crystal & symmetry & system & functional & CBM depth below vacuum [eV] \\
\hline
SrCuAs & P6$_3$/mmc & (10$\bar{1}$1)-oriented surface, top layer half a plane of Sr, then Cu, from the bulk band edges & DFT-HSE06 & 1.72 \\
Ba$_4$Ti$_3$O$_{10}$ & Fmm2 & (110)-oriented surface, top layer half a plane of O, then half a plane of O, BaO, Ti, half a plane of O and BaO, from the bulk band edges & DFT-r2SCAN & 2.90 \\
ZnAl$_2$Se$_4$ (zinc aluminum selenide) & I$\bar{4}$ & (110)-oriented surface, top layer half a plane of AlSe$_2$, then ZnAlSe$_2$, from the bulk band edges & DFT-r2SCAN & 4.01 \\
Mg$_3$BiSb & P3m1 & (01$\bar{1}$1)-oriented surface, top layer Bi, then Mg, from the bulk band edges & DFT-HSE06 & 4.33 \\
LuBiO4 & C2/c & (110) surface, ending in O over Bi, from the bulk band edges & DFT-r2SCAN & 5.34 \\
MnWF6 & R-3 & (01-12) surface, ending in F over 2 F, from the bulk band edges & r²SCAN+U & 4.78 \\
SrBi2O6 & P-31m & (10-11) surface, ending in O over O and Bi, from the bulk band edges & DFT-r2SCAN & 5.86 \\
SnF$_4$ (tin tetrafluoride) & I4/mmm & (001)-oriented surface, top layer half a plane of F, then SnF$_2$, from the bulk band edges & DFT-HSE06 & 6.91 \\
V$_4$SiSe$_4$S$_4$ & F$\bar{4}$3m & (100)-oriented surface, top layer 2 Se, then 2 S, from the bulk band edges & DFT-r2SCAN & 5.03 \\
rhombohedral K$_2$LiAlF$_6$ & - & (01$\bar{1}$2)-oriented surface, top layer K, then F, from the bulk band edges & DFT-HSE06 & -1.38 \\
Cd2GeSiP4 & I-4 & (001) surface, ending in half a plane of P over CdGe, from the bulk band edges & DFT-r2SCAN & 4.00 \\
SrZnF4 & I41/a & (101) surface, ending in SrF over F, from the bulk band edges & DFT-HSE06 & 0.77 \\